Simulation summary

When OH* → H* + O* on mixed Ni/Si-terminated NiSi(111), O-precovered at 13.0 per nm² (1.16 nm² cell) is calculated with r²SCAN+rVV10//rev-vdW-DF2 (remark: the same calculation in rev-vdW-DF2 missed its lab check on clean surfaces' barriers; the layer has a lower arrangement that the search missed; the surface itself rearranges; the layer rearranges into a lower form than its reference; may include a further rebuilding of the surface), the energy of the transition state less that on the clean surface, both relative to the gas is -0.32 eV.
When a complex of La at the Hf position and Y at the Hf position in HfO2 (hafnium oxide) [Pca2_1, #29] (charge -1, spin 1/2, about C1 symmetry, nucleus: Hf with 7 O at 2.04 to 2.25 Å, 4.07 Å from the atom with the most spin) is calculated with HSE06 (remark: this charge is never the stable one; the electron may be partly the host's own; the isotropic part lacks core polarization), the isotropic ¹⁷⁷Hf hyperfine coupling a is 15.5 MHz and the axial ¹⁷⁷Hf hyperfine coupling b (A∥ = a + 2b) is 4.69 MHz.
We ran r²SCAN+rVV10 on COS adsorbed on bare monoclinic ZrO2(-111) (coverage 0.75 per nm², intact) and found that its deformation energy of the surface is 1.88 eV, its deformation energy of the adsorbate is 2.44 eV, its interaction energy of the deformed adsorbate and surface is -5.73 eV, its nonlocal dispersion term of the adsorption energy is -0.32 eV, its zero-point energy change on adsorption is 0.07 eV and its highest harmonic wavenumber of the adsorbate is 1441 cm-1.
We ran r²SCAN ΔSCF on an In atom (with a share of the trapped electrons; neighbours O at 2.16, 2.18, 2.21, 2.32 and 2.43 Å; nearest metal In at 2.83 Å; 2.75 Å from the defect) at interstitial H (charge -1; as a hydroxyl; nearest metals In at 2.5 Å, In at 2.6 Å, In at 2.8 Å, In at 2.8 Å and In at 3.0 Å) in a-In2O3 (remark: not checked against measurements; a learned potential made the glass; it may ionize in a larger cell; metals trap two of the electrons, and in HSE06 such forms are almost never as stable as charge +1; includes a lasting rearrangement of the glass; without the cell's charged background, about 0.2 eV higher per unit of positive charge) and found that its core-level In 3d binding-energy shift (relative to its element's mean in the defect-free film) is -0.08 eV.
We ran G0W0@ωB97X-D3(BJ)//ωB97X-D3(BJ) on gaseous PdH(hfac) (name: (hexafluoroacetylacetonato)hydridopalladium) (remark: not checked against measurements) and found that its binding energy of occupied level 19 (counted from the highest, with levels of like energy grouped) is 18.7 eV, its binding energy of occupied level 20 (counted from the highest, with levels of like energy grouped) is 20.5 eV, its binding energy of occupied level 21 (counted from the highest, with levels of like energy grouped) is 21.1 eV, its binding energy of occupied level 22 (counted from the highest, with levels of like energy grouped) is 22.2 eV, its binding energy of occupied level 23 (counted from the highest, with levels of like energy grouped) is 23.9 eV and its binding energy of occupied level 24 (counted from the highest, with levels of like energy grouped) is 24.7 eV.
We ran r²SCAN on r²SCAN+rVV10 geometries on an O atom (in C7H9O3Ru; bonded to O and C; one of 2 alike) of the adsorbed product of the step O-Ru(EtCp)* + O3 → O-Ru(EtCpO3)* (earlier: Ru(EtCp)(dmpd) binds at O-H and loses dmpd as Hdmpd; dmpd = 2,4-dimethylpentadienyl) on α-cristobalite SiO2(101) with 4.9 single silanols per nm² (coverage 0.61 per nm²) (remark: the product may have lower forms; less sure, as electrons probably drifted into a level that the hole pulls down) and found that its Bader charge of O (with the core hole, counting its charge) is -0.29 e and its adsorbate's gain of Bader electrons with the core hole (which overstates the charge transfer) is 0.13.
When the reaction Ti(CH3CH(CH3)O)3(CH3C(CH3)O)* → Ti(CH3CH(CH3)O)3* + CH3C(CH3)O* on Si/Ti-terminated C54-TiSi2(131) (axes a < b < c) is calculated with RPBE//rev-vdW-DF2, the activation barrier from the adsorbed reactant is 0.43 eV.
When a free-standing (101)-oriented anatase TiO2 film (I41/amd, 6 cation layers thick) (2×1 cell, bare, doped with 2 Lu for Ti and 1 O vacancy per 39 Å² cell, dopants in the middle layers) is calculated with r²SCAN on r²SCAN+rVV10 geometries (remark: not checked against measurements), the solution energy (taking up bixbyite Lu2O3 and giving off rutile TiO2) is 1.005 eV per Lu and the magnitude of the change on doping in the vacuum-level step is 0.51 eV.
We ran PBE0-D3(BJ)/SMD//B3LYP-D4 on the attack of aqueous HF2⁻, accompanied by NH4⁺, that breaks the Ge–Ge bond of the Ge cluster model GeH(GeH3)(OH)-GeH3 (3 further explicit waters, etchant at 1 mol/L, its parts already together, direct path with no adduct) (remark: this method missed its lab check; a lower path may exist; ωB97M-V's barriers for Ge and SiGe are far above those from measured etch rates) and found that its Gibbs energy barrier at 25 °C (largest rise from the reactants or any minimum reached first) is 139.2 kJ/mol and its log10 of the Eyring rate per bond in s⁻¹ (25 °C, 1 mol/L of preassociated etchant) is -11.6.
We ran r²SCAN-D4/SMD//B3LYP-D4 on the aqueous oxidation of the Si-H bond of Si-H at a corner of a ten-atom cage cut from silicon and capped with H, as on a (111) face (a cluster model of silicon) by H2O2 with HCl (3 further explicit waters, etchant at 1 mol/L, its parts already together, one-step oxidation) (remark: this method missed its lab check; the change with temperature is unreliable; B3LYP-D4 and ωB97M-V disagree, so the saddle may be misplaced) and found that its log10 of the Eyring rate per bond in s⁻¹ (80 °C, 1 mol/L of preassociated etchant) is -0.5.
We ran LAK on r²SCAN geometries on an O atom (neighbours In at 2.04 Å (which has 3 O), In at 2.07 Å (6 O), In at 2.17 Å (6 O); 4.67 Å from the defect) at an O vacancy holding one H (charge 0; as H on metal; the missing O was bonded to 4 In; nearest metals In at 1.8 Å, In at 2.4 Å, In at 2.7 Å, In at 2.7 Å and Zn at 3.4 Å) in amorphous In-Zn oxide (In:Zn = 5:1) (remark: a learned potential made the glass; it may ionize in a larger cell; this form is never the stable one in HSE06) and found that its net s spin on the atom (in its PAW sphere) is 0.004 electrons and its net p spin on the atom (in its PAW sphere) is 0.061 electrons.
When an O atom (bonded to 2 In and 2 Ga; 2.61 Å from the defect) at an O vacancy (charge 0; the missing O was bonded to 3 In; nearest metals In at 1.7 Å, In at 2.1 Å, In at 2.5 Å, In at 3.1 Å and In at 3.1 Å) in amorphous phase of In-Ga-Zn-O with 4:1:1 cation stoichiometry is calculated with LAK on r²SCAN geometries (remark: such values missed their lab check; a learned potential made the glass; it may ionize in a larger cell), the quadrupole coupling C_Q of ¹⁷O is -3.38 MHz.
We ran HSE06 on K at the Al position in AlN (aluminum nitride) (charge +1, spin 3/2, about C3v symmetry, nucleus: N with 3 Al at 1.82 to 1.83 Å and 1 K at 2.39 Å, 3.78 Å from the atom with the most spin) (remark: a state with opposed spins is lower; the ground state is unsure) and found that its net p spin on the atom (in its PAW sphere) is 0.027 electrons.
We ran r²SCAN on HSE06 geometries on C on O's site next to C on O's site in HfZrO4 [Pc] (polar orthorhombic phase, Hf and Zr in alternate (001) planes, charge -1, spin 1/2, on the O site with 2 Hf and 2 Zr at a mean 2.19 Å and the O site with 2 Hf and 2 Zr at a mean 2.19 Å, about C1 symmetry, nucleus: Zr with 6 O at 2.04 to 2.76 Å and 2 C at 2.17 to 2.21 Å, 2.21 Å from the atom with the most spin) (remark: hardly checked against measurements for such a metal; this charge is never the stable one; the isotropic part lacks core polarization; in a test radical the isotropic part was over 25% off the all-electron value) and found that its axial ⁹¹Zr hyperfine coupling b (A∥ = a + 2b) is 1.02 MHz.
We ran PBEsol on B diffusion in bulk Ru (remark: the same calculation in r2SCAN missed its lab check) and found that its activation energy including any defect formation is 1.81 eV.
When gaseous Ir(PH2)F5 is calculated with ωB97M-V//ωB97X-D3(BJ) (remark: spin-contaminated; a ground state's spin is unsure; a species has a lower, rearranged form; strong spin-orbit coupling is left out), the energy of the quartet relative to the doublet is 3.8 kJ/mol.
When one nitrogen atom introduced into the amorphous Ir45Ta55 structure (in one cell, at the highest saddle of the easiest endless path, with nearby atoms Ta 2.02, Ta 2.07, Ir 2.19, Ir 2.20, Ta 2.58 Å away, without zero-point energy) is calculated with PBEsol on rescaled r²SCAN geometries (remark: not checked against measurements; for H in metallic glasses such barriers are mostly above the measured ones; a learned potential made the glass), the activation energy of permeation (per atom, from N2 gas) is -0.12 eV and the activation energy of diffusion is 2.17 eV.
We ran optB86b-vdW on r²SCAN geometries on Os at the Sc position in Al3Sc (scandium trialuminide) [Pm-3m, #221] (remark: not checked against measurements) and found that its solution energy (against bulk Os and bulk Sc) is 2.40 eV.
When a Ga atom (bonded to 4 O; 3.76 Å from the defect) at interstitial H (charge -1; as a hydroxyl; nearest metals Zn at 2.4 Å, Zn at 2.5 Å, Zn at 2.5 Å, Ga at 2.5 Å and Zn at 2.9 Å) in amorphous phase of In-Ga-Zn-O with 1:1:2 cation stoichiometry is calculated with LAK on r²SCAN geometries (remark: such values missed their lab check; a learned potential made the glass; it may ionize in a larger cell; metals trap two of the electrons, and in HSE06 such forms are almost never as stable as charge +1), the quadrupole coupling C_Q of ⁷¹Ga is -10.2 MHz.
We ran r²SCAN ΔSCF on a complex of Be at the Ga position and Ge at the Ga position in β-gallium oxide (charge 0, on the Ga site with 4 O at 1.84 to 1.87 Å, atom: Be with 4 O at 1.64 to 1.78 Å, part of the defect) (remark: such values missed their lab check, which had only other elements) and found that its core-level Be 1s binding-energy shift (relative to Be on Ga's site at charge -1) is 0.57 eV.
When cyclo[C(CH2CH3)CH2CH2CH2CH2]* + * → cyclo[C(CH2CH3)CH2CH2CH2CH]* + H* on CoSi2(110) (Co/Si-terminated) is calculated with harmonic transition-state theory on rev-vdW-DF2 (remark: this method missed its lab check on barriers), the log10 of the forward rate constant in s⁻¹ (200 °C) is 7.6, the log10 of the forward rate constant in s⁻¹ (300 °C) is 8.6, the log10 of the forward rate constant in s⁻¹ (400 °C) is 9.3 and the log10 of the backward rate constant in s⁻¹ (300 °C, per site at unit coverages) is 6.6.
When the reaction O(g) → O(surface) on 4H-SiC(000-1), with one H on each top C atom, after adsorbing 6.1 O per nm² (0.98 nm² cell) is calculated with rev-vdW-DF2//r²SCAN+rVV10 (remark: r2SCAN+rVV10 missed its lab check on metals; a rebuilt layer, which a real surface needn't reach; on the hexagonally stacked one of this polytype's two terraces; this coverage is unstable against its neighbours, or a lower structure was missed), the mean reaction energy (from zero up to this coverage) is -5.43 eV.
When an O atom (bonded to 3 Ga; 3.39 Å from the defect) at an O vacancy holding one H (charge -1; as H on metal; the missing O was bonded to 2 Ga and 1 Zn; nearest metals Ga at 1.6 Å, Ga at 1.6 Å, Zn at 2.3 Å, Ga at 2.9 Å and Ga at 3.1 Å) in amorphous Ga-Zn-O with Ga:Zn = 5:1 is calculated with LAK on r²SCAN geometries (remark: such values missed their lab check; a learned potential made the glass; metals trap two of the electrons), the quadrupole coupling C_Q of ¹⁷O is 4.16 MHz.
We ran RPBE//rev-vdW-DF2 on the reaction Si3H8* → SiH3SiH2* + SiH3* on Ni-terminated δ-Ni2Si(100) (axes b < a < c) precovered with 2.9 CH2CHCH2 per nm² (1.05 nm² cell) (remark: not checked against measurements; the layer rearranges into a higher form than its reference, and a lower one may exist; an adsorbate has partly split; it may split as it lands) and found that its reaction energy (each species adsorbed separately) is -0.72 eV.
We ran HSE06-D3(BJ)//r²SCAN+rVV10 on a neutral Te atom on Si's site in clean arsenic-terminated silicon (001) surface, 2×1 (2.36 nm² cell) (remark: r2SCAN+rVV10 missed its lab check; includes a rearrangement of the surface) and found that its segregation energy from the ninth atomic layer to the third atomic layer (under a dimer row) (negative if favourable) is -0.15 eV.
We ran r²SCAN on r²SCAN+rVV10 geometries on a Zr atom (bonded to 4 N) of intact adsorbed Zr(NEtMe)4 on bare Mo(110) surface (coverage 0.65 per nm²) and found that its Bader charge of Zr (ground state) is 2.12 e, its Bader charge of Zr (with the core hole, counting its charge) is 1.76 e and its adsorbate's gain of Bader electrons with the core hole (which overstates the charge transfer) is 1.11.
When HI on MeCp-covered Ir(111) (MeCp coverage 1.9 nm⁻²) (1.61 nm² cell) is calculated with r²SCAN+rVV10//rev-vdW-DF2 (remark: the same calculation in rev-vdW-DF2 missed its lab check on clean surfaces), the adsorption energy (negative if bound) is -0.62 eV.
When random substitution of rhodium by fluorine in RhAl (rhodium aluminide) [Pm-3m, #221] (11.8 per 100 lattice sites, or 24% of the Rh sites, atoms at rest, averaged over directions) is calculated with LDA + Kubo-Greenwood on PBEsol geometries (remark: the lattice partly rebuilt itself on relaxing), the residual resistivity is 170 μΩ cm and the residual resistivity per defect concentration is 14 μΩ cm per % of sites.
When the reaction HF(g) → HF(surface, split or whole) on β-Si3N4(10-10) terminated with 4.5 NH2 and 4.5 NH per nm², at an adsorbed HF coverage of 1.5 per nm² (1.32 nm² cell) is calculated with rev-vdW-DF2//r²SCAN+rVV10 (remark: not checked against measurements), the mean reaction energy (from zero up to this coverage) is -1.51 eV and the mean reaction energy (from 0.8 per nm² up to this coverage) is -1.52 eV.
When one Ar atom in amorphous ZrSiO4 (at one cell's bottleneck, in a ring of 1 Zr, 6 Si and 7 O atoms, centred 1.68 Å from the nearest atom of the undisturbed glass, closest contact Ar to O 2.60 Å) is calculated with r²SCAN+rVV10 (remark: not checked against measurements; a learned potential made the glass), the barrier to permeation (highest point of the easiest path through the glass, relative to the free gas) is 2.14 eV, the barrier to diffusion (highest point of the easiest path through the glass, relative to the lowest site) is 2.25 eV and the zero-point correction to the barrier to permeation is 0.03 eV.
When wurtzite GaN with Mg on 16.7% of the cation sites and Hf on 16.7% of the cation sites ((0001) film at 0% biaxial strain, one quasi-random Ga32Mg8Hf8N48 cell, uniform polarization reversal through the layered hexagonal structure) is calculated with r²SCAN+rVV10, the mean travel of the anions relative to the cations is 1.216 Å and the effective charge of an anion over its travel is -3.00 e.
When Si2H6 adsorbed on germanium (100)-(2×1) with one OH and one H on every dimer, the OH groups lined up on the same side of the row (coverage 0.78 per nm², intact) is calculated with RPBE-D3//r²SCAN+rVV10 (remark: not checked against measurements; at best metastable, as a reacted form is lower in r2SCAN+rVV10), the adsorption energy (negative if bound) is -0.35 eV.